Calculated properties

IrCuAl2 (space group P-6m2, #187), on the lattice of NiCuAl2 by HSE06 (remark: doubtful) -> average Fermi velocity 6.878 10⁵ m/s
Pt2MgGa (space group P4/mmm, #123), on the lattice of Pt2AgGa by AM05 (remark: doubtful) -> average Fermi velocity 8.589 10⁵ m/s